Compound, Case, Method, Lowest Γ-point phonon frequency excluding acoustic modes (imaginary reported as negative) [cm^-1]
β-NiAl, shear strain of +6.75% between the [001] and [110] directions, PET-OMAD-S (machine-learned potential), 253.7